When InGe2SbTe5 [P3m1] (no spin) is calculated with r2SCAN+rVV10, the atomic volume is 30 Å³ per atom.

When Co3Al2B2 (cobalt aluminum boride) [Cmmm] is calculated with r2SCAN+rVV10, the ΔE_f is -0.3 eV/atom.

When Ag18CuN6Se5O18 [P3] is calculated with r2SCAN, the highest magnetic moment on any atom is 0.77 μB and the saturation magnetization is 0.05 T.

We ran an optimally tuned hybrid (PBE-based) on Zn2VN3 (zinc vanadium nitride) [Cmc21] and found that its tuned amount of Fock exchange in the short range is 14.6 % and its spread of the WF selected for tuning is 1.72 Å².